Formula; Space group; Functional; Formation energy from the elements [eV per atom]
GeLaRu; P4/nmm, No. 129; r2SCAN+rVV10; -0.74